r2SCAN with spin-orbit coupling in second variation predicts that tetragonal TaMnNi2 (I4/mmm) has an anisotropy constant K in r2SCAN of -13.99 MJ/m³, an anisotropy energy per magnetic atom in r2SCAN of -4.453 meV and an orbital moment of the most magnetic atom in r2SCAN of -0.007 μB.